| Formula | Space group | Theory | Crystallographic density Dx [g/cm³] | Decomposition energy ΔEd (compound minus competing phases) [meV/atom] | experimental value |
|---|---|---|---|---|---|
| NdVO3 | P21/m | r2SCAN+U | 6.79 | -106 | NdVO3 (perovskite, Pnma): density 6.868 g/cm³ (from unit-cell volume) |